reaction Ru(EtCp)* → Ru(cyclo[C(CH2CH3)CCHCHCH])* + H* on Ru(10-15) by harmonic transition-state theory on RPBE//rev-vdW-DF2 (remark: the barrier may be far too high, as the path may not begin at the reactant's lowest pose) => log10 of the forward rate constant in s⁻¹ at 200 °C 4.9, log10 of the forward rate constant in s⁻¹ at 300 °C 6.5, log10 of the forward rate constant in s⁻¹ at 400 °C 7.5, log10 of the reverse rate constant in s⁻¹ at 300 °C, per site at unit coverages 8.1
gas-phase reaction AlMe3(NH2Me) → AlMe3 + MeNH2 by a collision-limit estimate on CCSD(T)//PBE0-D3(BJ) (remark: not checked against measurements) => common logarithm of an upper bound on the high-pressure-limit rate constant in s⁻¹ at 200 °C 5.9, common logarithm of an upper bound on the high-pressure-limit rate constant in s⁻¹ at 300 °C 8.0, common logarithm of an upper bound on the high-pressure-limit rate constant in s⁻¹ at 400 °C 9.4
GaAs (F-43m), in uniaxial strain normal to (111), lateral lattice held by DFT (PBEsol) => true stress at 1.2% tensile strain 1.67 GPa, true stress at 3% tensile strain 3.97 GPa, true stress at 6% tensile strain 7.31 GPa, true stress at 9% tensile strain 9.92 GPa, true stress at 12% tensile strain 11.7 GPa
amorphous Al2O3 with 7.2 OH per nm², carrying the product of MoCl5 → MoCl4* + Cl* (with one of the surface's O pulled off it and onto the Mo in the product's settled form, so that the unit has no bond to the surface), reaction MoOCl4* + H2 → MoHOCl3* + HCl, 1.11 nm² supercell, gas pressure 10 Pa by transition-state theory on ωB97M-V//r2SCAN+rVV10 (remark: not checked against measurements; one patch of a glass that a learned potential made; the precursor's own reaction is doubtful; the slab has a lower form) => log10(k_−1/s⁻¹) for the reverse step at 250 °C 10.0
antipolar orthorhombic (Pbca) HfO2 with Al on 12.5% of the cation sites and compensating vacancies on 3.12% of the O sites, with the dopants filling adjacent cation planes in turn, normal to the polar phase's c axis, stress-free, Hf28Al4O62 cell by r2SCAN+rVV10 => Q_Bader(Al), mean 2.59 e, Q_Bader(Hf), mean 2.72 e, Q_Bader(O), mean -1.40 e
second intermediate in the aqueous cleavage of the Si-O bond of Si(CH(CH3)2)(OH)2-OSiH3 (a cluster model of a low-k film or a silane's monolayer) by HF with H3O⁺, 3 further explicit waters, etchant at 1 mol/L, its parts already together, associative path; at this point: adduct by B3LYP-D4/C-PCM => Si–O_LG distance (LG: leaving group) 2.009 angstrom, Si-F bond length (entering group) 1.681 angstrom, bond angle between the newly attached and departing groups 170 degrees
zinc-blende ZnS(110), with one H2S for each top Zn, a third of them split into SH and H, adsorbed product of the step S-H* + MoO2Cl2 → S-MoO2Cl* + HCl, coverage = 0.82/nm2 by r2SCAN on r2SCAN+rVV10 geometries (remark: the surface is metastable, as it has a lower form; the product may have lower forms) => vacuum level (VL) shift due to the adsorbate, referenced to the adsorbate-free surface 0.69 eV
fragmentation SiH3CH3(a) → CH3(a) + SiH3(a) on (210)-oriented TiSi with silicon termination (axis convention b < c < a) by harmonic transition-state theory on optB88-vdW//rev-vdW-DF2 (remark: the same calculation in rev-vdW-DF2 missed its lab check on barriers) => log10 of the forward rate constant in s⁻¹ at 200 °C 0.2, log10 of the forward rate constant in s⁻¹ at 300 °C 2.4, log10 of the forward rate constant in s⁻¹ at 400 °C 3.9, log10 of the reverse rate constant in s⁻¹ at 300 °C, per site at unit coverages 6.6, log10 of the reactive sticking coefficient at 300 °C -5.1
intermediate in the aqueous cleavage of the Si-H bond of Si(OSiH3)3-H (a cluster model of silicon's native oxide) by two HF, 3 further explicit waters, etchant at 1 mol/L, its parts already together, associative path; at this point: adduct by B3LYP-D4/C-PCM => Si–H_LG distance (LG: leaving group) 1.473 angstrom, Si-F bond length (entering group) 1.757 angstrom, bond angle between the newly attached and departing groups 89 degrees
interstitial O2 in a-Ga2O3, at a void-edge site hosting molecular O2 (S = 1) at q = 0, neither O coordinated to a metal, EF = EC, O2 gas reference by hybrid DFT (HSE06) (remark: a learned potential made the glass; not checked against measurements, and a related check on crystals missed; without dispersion; one site in one model) => defect formation energy E^f[X^q] for q = 0 1.41 eV, defect formation energy E^f[X^q] for q = -1 0.36 eV, defect formation energy E^f[X^q] for q = -2 -0.68 eV
diamond-cubic Ge (Fd-3m), P on Ge's site next to interstitial O, at the measured lattice, charge +1, atom: P with 1 O at 1.57 Å and 3 Ge at 2.38 to 2.39 Å, part of the defect by HSE06 ΔSCF on r2SCAN geometries (remark: such values missed their lab check, which had only other elements; one k-point can split like atoms by about 0.3 eV) => P 2p binding energy minus that of phosphorus substituting for germanium in charge state +1 1.05 eV
rutile cell of 16 TiO2 formula units with 2 Ti replaced with Al and 1 O atom removed, lowest arrangement found, (100) film at -1% biaxial strain, space group Cm, the ideal rutile cell's axes, single domain at 0 K and fixed strain by r2SCAN+rVV10 with PBEsol's Born charges and ε∞ (remark: this method missed its lab check; the rutile cell can't hold a distortion that may lower it; undoped rutile TiO2 comes out much too soft) => minimum eigenvalue of the total (electronic + ionic) dielectric tensor 56.9, middle principal value of the diagonalised static permittivity tensor 106, max. principal static k-value 259
α-cristobalite SiO2(101) terminated by 4.9 non-geminal single silanol groups per nm², reaction O-SiH(NMe2)2* + H2O2 → O-Si(NMe2)2(OH)* + H2O (oxidant's insertion; following O-H* + SiH(NMe2)3 → O-SiH(NMe2)2* + HNMe2; the grafted Si is bonded to one O of the surface), 1.63 nm² surface cell by transition-state theory on rev-vdW-DF2//r2SCAN+rVV10 (remark: not checked against measurements) => log rate (base 10, s⁻¹ per free site) with the gas at 1 Torr as the initial state, at 100 °C 0.7, log rate (base 10, s⁻¹ per free site) with the gas at 1 Torr as the initial state, at 200 °C 0.9, log rate (base 10, s⁻¹ per free site) with the gas at 1 Torr as the initial state, at 300 °C 1.1, log rate (base 10, s⁻¹ per free site) with the gas at 1 Torr as the initial state, at 400 °C 1.3, log10 of the rate coefficient in s⁻¹ for crossing the barrier out of the adsorbed state at 100 °C 4.2, log10 of the rate coefficient in s⁻¹ for crossing the barrier out of the adsorbed state at 200 °C 6.1
ZnInGaO4 (#160), W on the In site (WIn), single-mode RTA at T = 300 K, ordered approximant, net defect charge +3 e, 1×10²⁶ defects/m³, e-ph scattering omitted by r2SCAN + T-matrix and Boltzmann transport (remark: this method missed its lab check on dopants that give free carriers; the defect's scattering is probably a little low; the change in the bonds probably reaches beyond the atoms calculated; the real, disordered material conducts heat much less well) => ν at 50% cumulative κL 1.2 THz, phonon mean-free-path threshold below which 50% of heat conduction occurs 280 nm
TiN(100) slab, initially bare, with H surface coverage of 8.4 atoms per square nanometre, 0.71 nm² surface cell by r2SCAN+rVV10 (remark: a rebuilt layer, which a real surface needn't reach) => mean net atomic charge (Bader) before modification, surface Ti that gains 1 added H neighbors 1.82 e, Q_Bader (mean, after modification) of surface Ti bonded to 1 added H 1.78 e, starting mean length of the surviving Ti–N back bonds at surface Ti to which 1 added H will be bonded 2.097 angstrom, mean Ti–N back-bond length after modification, intact back bonds of surface Ti bonded to 1 added H 2.082 angstrom
gaseous TaO2H⁻, doublet, anion of: hydridodioxotantalum by ωB97X-D3(BJ) => Hirshfeld charge of the tantalum atom 0.27 e, charge on each oxygen atom by Hirshfeld partitioning -0.53 e, Hirshfeld charge of the hydrogen atom -0.20 e, Hirshfeld ρs(Ta) 0.98, Hirshfeld spin density on each oxygen atom 0.00, Hirshfeld ρs(H) 0.02
the transition state of the gas-phase ligand exchange Rh(C2H4)2(acac) + Al(CH3)3 → Rh(C2H4)2(CH3) + Al(acac)(CH3)2, singlet path, step 2 of 2; acac: acetylacetonate by ωB97X-D3(BJ) => length of the Rh–O bond that is cleaved in the reaction 2.09 angstrom, rhodium-oxygen bond order from Mayer analysis for the bond that the reaction breaks 0.24, length of the Al–C bond that is cleaved in the reaction 2.39 angstrom, aluminum-carbon bond order from Mayer analysis for the bond that the reaction breaks 0.30, Rh–C separation for the bond created by the reaction 2.09 angstrom, MBO(Rh–C) for the bond formed during the reaction 0.81
β-Si3N4 (P63/m), O on N's site, 2c (on the threefold axis) N site, charge -1, no free-carrier scattering, averaged over directions by PBEsol (partly with r2SCAN force constants) + T-matrix and Boltzmann transport (remark: the same calculation in r2SCAN missed its lab check on dopants that give free carriers; the defect's scattering is probably a little low; this method makes the pure crystal's conductivity far too high; a defect's relative effect may be much too large) => defect density required to reduce the lattice thermal conductivity by 10% at 300 K 9.4e+18 cm^-3, defect density required to reduce the lattice thermal conductivity by 50% at 300 K 1.5e+20 cm^-3
reaction IrCp(CO)2* → Ir(CO)2* + (Cp)* on Al/Ir-terminated IrAl(110) by r2SCAN+rVV10//rev-vdW-DF2 (remark: this method puts whole depositions too far uphill) => reaction energy for separately adsorbed reactants and products -0.05 eV
reaction Ni(acac)2* → Ni(acac)* + acac* on Ni/Si-terminated NiSi(111), acac: acetylacetonate by r2SCAN+rVV10//rev-vdW-DF2 (remark: the same calculation in rev-vdW-DF2 missed its lab check; DFT didn't follow the whole path; the top lies below the separated reactants or products) => TS energy vs. gas-phase reactant -3.09 eV
gallium-doped 3C-SiC (F-43m) with [Ga_Si] = 4.5×10²⁰ cm⁻³ (0.926% of that sublattice), neutral dopants in a periodic supercell, undoped r2SCAN lattice parameters, without SOC by TASK on r2SCAN geometries (remark: not checked against measurements) => dopant-induced VB edge shift (host-core reference) 0.072 eV, unfolded spectral weight of the valence band maximum 85 %, VBM weight on Ga 2.9 %, doping-induced conduction band edge shift (aligned at the host cores) 0.034 eV, unfolded spectral weight of the conduction band minimum 99 %, fraction of the conduction band edge state on gallium 0.6 %
isolated neutral Sc–Ir atom pair, lowest-lying state found, measured from the free-atom dissociation limit by scalar-relativistic PBE0 (remark: not checked against measurements; lacks spin-orbit coupling, which matters here) => interatomic potential at 1 Å 133.3 eV, interatomic potential at 1.1 Å 79.22 eV, interatomic potential at 1.2 Å 45.92 eV, interatomic potential at 1.3 Å 25.18 eV, interatomic potential at 1.4 Å 12.35 eV, interatomic potential at 1.5 Å 4.557 eV
OH-terminated a-MoO3 (4.1 OH/nm²) as a model for molybdenum native oxide, reaction O-H* + Ru(acac)3 → O-Ru(acac)2* + Hacac (Ru(acac)3 = tris(acetylacetonato)ruthenium), 1.46 nm² supercell, gas pressure 10 Pa by transition-state theory on optB88-vdW//r2SCAN+rVV10 (remark: r2SCAN+rVV10 missed its lab check on sticking probabilities; an electron probably moves on adsorption; an upper limit; from a constrained structure, not a true saddle; one patch of a glass that a learned potential made; the adsorbed molecule is an ion; with estimated vibrations) => Arrhenius activation energy of the surface reaction starting from the adsorbed state at 250 °C 0.92 eV, log10 k_fwd (k_fwd in s⁻¹, adsorbed reactant) at 250 °C 1.7
gaseous InH3(OMe2), name: (dimethyl ether)trihydridoindium by ωB97M-V//ωB97X-D3(BJ) (remark: DFT may falsely share the charge between the ion's pieces) => ΔE_relax (cation, neutral geometry → rearranged cation geometry) -1.32 eV
the reaction CH2CC* → CHCC* + H* on Si-terminated CoSi2(111) by optB88-vdW//rev-vdW-DF2 (remark: the same calculation in rev-vdW-DF2 missed its lab check) => Ea from the adsorbed reactant 1.16 eV
amorphous WO3 with 4.1 OH/nm² (model of the native oxide on W), reaction Ru(dmbd)(CO)3 → C9H9O3Ru* + H* (by C-H scission; Ru(dmbd)(CO)3 = tricarbonyl(2,3-dimethylbutadiene)ruthenium), 1.46 nm² supercell, gas pressure 10 Pa by transition-state theory on rev-vdW-DF2//r2SCAN+rVV10 (remark: this method missed its lab check on sticking probabilities; one patch of a glass that a learned potential made; the product can fall back, so it assumes a further step that takes 1 s; with estimated vibrations) => log₁₀ of the net reaction rate per surface site (s⁻¹) at 150 °C, side reactions ignored -26.4, log₁₀ of the net reaction rate per surface site (s⁻¹) at 250 °C, side reactions ignored -24.2, log₁₀ of the net reaction rate per surface site (s⁻¹) at 350 °C, side reactions ignored -22.8, log₁₀ of the net reaction rate per surface site (s⁻¹) at 450 °C, side reactions ignored -21.7
reaction Rh(CH2CHCHCH2)(Cp)* → Rh(cyclo[CCHCHCHCH])(CH2CHCHCH2)* + H* on Rh(211) by harmonic transition-state theory on RPBE//rev-vdW-DF2 => log10 of the forward rate constant in s⁻¹ at 200 °C 7.6, log10 of the forward rate constant in s⁻¹ at 300 °C 8.5, log10 of the forward rate constant in s⁻¹ at 400 °C 9.2, log10 of the reverse rate constant in s⁻¹ at 300 °C, per site at unit coverages -1.1, log10 of the reactive sticking coefficient at 300 °C 0.0
wet-chemical scission of the titanium silicate model compound Ti(OH)3–OSi(OH)3 at its Ti–O linkage by HF combined with H3O⁺ in aqueous medium, 1 M pre-complexed etchant, +3 explicit H2O, new metal-ligand bond forms first by PBE0-D3(BJ)/SMD//B3LYP-D4 (remark: this method missed its lab check; the metal has fewer neighbors than in many solids, so may react far more easily than its film; the metal may hold too few waters; ωB97M-V's barriers on metals are below measured ones; forms with a further bridge, which can be much lower, were left out) => Δ‡G at 25 °C (greatest increase from the reactants or any preceding local minimum) 37.5 kJ mol⁻¹, log10(k_Eyring/s⁻¹) per bond at 25 °C with 1 mol/L pre-associated etchant 6.2
alpha-GaN, Ge on the Ga site (GeGa), lowest formation energy configuration for each q by hybrid DFT (HSE06) (remark: not checked against measurements) => ΔEf (q = +1, EF = E_VBM) at a hydrostatic volume change ΔV/V0 = -1.5% -17 meV, ΔEf (q = +1, EF = E_VBM) at a hydrostatic volume change ΔV/V0 = +1.5% 17 meV, change in defect formation energy at -2% biaxial strain in the (001) plane for charge state +1, with the Fermi level at the VBM 33 meV, change in defect formation energy at +2% biaxial strain in the (001) plane for charge state +1, with the Fermi level at the VBM 114 meV, ΔEf (q = +1, EF = E_VBM) at -1% strain under uniaxial stress along [100] 42 meV, ΔEf (q = +1, EF = E_VBM) at +1% strain under uniaxial stress along [100] 32 meV
amorphous In-Ga-Zn oxide (In:Ga:Zn = 4:1:1), O atom (neighbours In at 2.11 Å (which has 4 O), In at 2.11 Å (5 O), In at 2.24 Å (5 O); 2.19 Å from the defect) at an O vacancy holding one H (charge 0; as H on metal; the missing O was bonded to 2 In, 1 Ga and 1 Zn; nearest metals Zn at 1.9 Å, In at 1.9 Å, Zn at 2.7 Å, In at 2.7 Å and In at 3.5 Å) by DFT (r2SCAN) (remark: a learned potential made the glass; it may ionize in a larger cell; this form is never the stable one in HSE06) => s-orbital spin population in the atom's PAW sphere 0.006 electrons, atomic p spin population (PAW sphere) 0.093 electrons
InF3 surface with (01-12) orientation, reaction In* + 3 F* + 2 Zn(C2H5)2(g) → In vacancy + InF(C2H5)2(g) + 2 ZnF(C2H5)(g) at a top In atom (originally bonded to 6 F), 1.17 nm² surface cell by ωB97M-V//r2SCAN+rVV10 (remark: r2SCAN+rVV10 missed its lab check on which materials etch) => ΔE_overall per atom removed 3.70 eV
InAl7N8 (Cm), interstitial Cl, an ordered alloy by r2SCAN with HSE06 band edges (remark: a lower state may be missing) => highest thermodynamically stable charge state 1 e, lowest thermodynamically stable charge state -1 e